formula  space group  method  density [g/cm³]  energy above competing phases [meV/atom]  cohesive energy [eV/atom]
InAsO3  R3m  r2SCAN+rVV10  5.14  50  4.38